First-principles data

At the LAK on r2SCAN geometries level, an H atom (neighbours Ga at 1.57 Å (which has 3 O), Zn at 1.75 Å (4 O); nearest O at 2.31 and 2.47 Å) at an O vacancy holding one H (charge -1; as H on metal; the missing O was bonded to 1 Ga and 3 Zn; nearest metals Zn at 1.4 Å, Zn at 1.4 Å, Zn at 1.6 Å, Zn at 3.4 Å and Zn at 3.4 Å) in amorphous In-Ga-Zn oxide (In:Ga:Zn = 1:3:6) (remark: such values missed their lab check, which had only other elements; a learned potential made the glass; metals trap two of the electrons, and in HSE06 such forms are almost never as stable as charge +1) shows an electric quadrupole coupling constant C_Q of the ²H nucleus of 0.099 MHz and a η<sub>Q</sub> of 0.15.
According to HSE06 on r2SCAN geometries, an H atom (of a hydroxyl; nearest O at 0.979 and 1.91 Å; its O has In at 2.17 Å (which has 6 O), Ga at 2.17 Å (6 O), In at 2.34 Å (5 O)) at an O vacancy holding two H (charge +2; as one H on metal and a hydroxyl; the missing O was bonded to 3 In; nearest metals In at 1.8 Å, In at 2.2 Å, In at 2.3 Å, In at 3.7 Å and In at 3.7 Å) in In-Ga-O in the amorphous phase (In:Ga at. ratio 3:1) (remark: such values missed their lab check, which had only other elements; a learned potential made the glass) has an electric quadrupole coupling constant C_Q of the ²H nucleus of 0.259 MHz and a η<sub>Q</sub> of 0.03.
According to HSE06 on r2SCAN geometries, an H atom (of a hydroxyl; nearest O at 0.992 and 1.58 Å; its O has Zn at 1.93 Å (which has 4 O), Ga at 1.96 Å (6 O)) at interstitial H (charge -1; as a hydroxyl; nearest metals Zn at 2.2 Å, Ga at 2.2 Å, Ga at 2.6 Å, Zn at 2.8 Å and In at 3.1 Å) in glassy InGaZnO<sub>4</sub> (remark: such values missed their lab check, which had only other elements; a learned potential made the glass; metals trap two of the electrons, and in HSE06 such forms are almost never as stable as charge +1; includes a lasting rearrangement of the glass) has an electric quadrupole coupling constant C_Q of the ²H nucleus of 0.203 MHz and a η<sub>Q</sub> of 0.13.
According to HSE06 on r2SCAN geometries, an H atom (neighbours Ga at 1.64 Å (which has 4 O), In at 1.80 Å (5 O); nearest O at 2.31 and 2.56 Å) at interstitial H (charge -1; as H on metal; nearest metals Ga at 1.6 Å, In at 1.8 Å, Ga at 3.3 Å, In at 3.3 Å and In at 3.5 Å) in In-Ga-O in the amorphous phase (In:Ga at. ratio 1:1) (remark: such values missed their lab check, which had only other elements; a learned potential made the glass; usually not the lowest form at this charge; includes a lasting rearrangement of the glass) has an electric quadrupole coupling constant C_Q of the ²H nucleus of 0.108 MHz and a η<sub>Q</sub> of 0.08.
At the r2SCAN level, an H atom (neighbours In at 1.89 Å (which has 5 O), In at 1.98 Å (5 O), In at 2.00 Å (5 O); nearest O at 2.39 and 2.39 Å) at an O vacancy holding one H (charge +1; as H on metal; the missing O was bonded to 4 In; nearest metals In at 2.2 Å, In at 2.3 Å, In at 2.5 Å, In at 2.7 Å and Zn at 2.9 Å) in In-Zn-O in the amorphous phase (In:Zn at. ratio 5:1) (remark: such values missed their lab check, which had only other elements; a learned potential made the glass) shows an electric quadrupole coupling constant C_Q of the ²H nucleus of -0.043 MHz and a η<sub>Q</sub> of 0.41.
According to r2SCAN, an H atom (neighbours In at 1.88 Å (which has 5 O), In at 2.06 Å (6 O); nearest O at 2.44 and 2.46 Å) at interstitial H (charge -1; as H on metal; nearest metals In at 1.9 Å, In at 2.1 Å, Ga at 2.2 Å, Zn at 3.0 Å and Zn at 3.1 Å) in In-Ga-Zn oxide (amorphous, 5:1:3 metal atomic ratio) (remark: such values missed their lab check, which had only other elements; a learned potential made the glass; usually not the lowest form at this charge) has an electric quadrupole coupling constant C_Q of the ²H nucleus of 0.030 MHz and a η<sub>Q</sub> of 0.52.
According to LAK on r2SCAN geometries, an H atom (of a hydroxyl; nearest O at 0.970 and 2.39 Å; its O has In at 2.20 Å (which has 5 O), In at 2.27 Å (6 O), In at 2.42 Å (6 O)) at interstitial H (charge +1; as a hydroxyl; nearest metals In at 2.6 Å, In at 2.7 Å, In at 2.7 Å, Zn at 2.8 Å and Ga at 3.2 Å) in amorphous In-Ga-Zn oxide (In:Ga:Zn = 2:1:1) (remark: such values missed their lab check, which had only other elements; a learned potential made the glass) has an electric quadrupole coupling constant C_Q of the ²H nucleus of 0.292 MHz and a η<sub>Q</sub> of 0.04.
At the HSE06 on r2SCAN geometries level, an H atom (neighbours Zn at 1.64 Å (which has 3 O), Zn at 1.75 Å (3 O); nearest O at 2.64 and 2.97 Å) at an O vacancy holding one H (charge +1; as H on metal; the missing O was bonded to 4 Zn; nearest metals Zn at 1.7 Å, Zn at 2.0 Å, Zn at 2.4 Å, Zn at 2.6 Å and Zn at 3.4 Å) in amorphous In-Zn oxide (In:Zn = 1:3) (remark: such values missed their lab check, which had only other elements; a learned potential made the glass; includes a lasting rearrangement of the glass) shows an electric quadrupole coupling constant C_Q of the ²H nucleus of 0.047 MHz and a η<sub>Q</sub> of 0.73.